{"compound": "post-anneal Si (20 nm layer with [P] = 1×10²¹ cm⁻³, substrate [B] = 1×10¹⁸ cm⁻³, T = 1250 °C, t = 0.007 s)", "method": "PBEsol", "sheet rho [Ω/sq]": 187, "N_active at the surface [10¹⁹ cm⁻³]": 42.6}